Computed values

According to DFT (r2SCAN), a (111) slab of RhNiHf4 in F-43m has a r²SCAN ΔE_ads(F) of -3.218 eV. According to DFT (r2SCAN), a (107) slab of In3Ti4 in I4/mmm (slab: large) has a r²SCAN ΔE_ads(F) of -2.833 eV.